Computed values

Q: What does DD-PBE0 give for H_O in a-InHfO (In:Hf = 5:1) (mean across sites) (remark: a learned potential made the glass; not checked against measurements)?
A: The ΔE_fill per H from H2 gas, empty vacancy q = 0, filled vacancy q = +1, EF at CBM (negative = energetically favourable) is 0.03 eV and the ΔE_fill per H from H2 gas, empty vacancy q = +2, filled vacancy q = +1, EF at CBM (negative = energetically favourable) is -0.41 eV.